Simulation summary

Compound	Symmetry	System	Theory	Volumetric strain [%]
tetragonal Ca$_2$SbTaO$_6$	#87	at 4 GPa	DFT-PBE	-2.909
tetragonal Ga$_2$S$_2$Te	#109	at 2 GPa	DFT-PBEsol	-6.257